Calculated properties

Mg3Pt2Al in Fd-3m by r²SCAN → C11 188 GPa, C12 69.1 GPa, C44 51.3 GPa
C5H7Br2ClN2O in P2_1/c by r²SCAN + spin-orbit coupling → spin-splitting energy ΔE (VB) 0.00 meV, spin-splitting coefficient αVB 0.00 eV Å, SOC-induced conduction-band spin splitting 0.00 meV, CB spin-splitting coefficient α 0.00 eV Å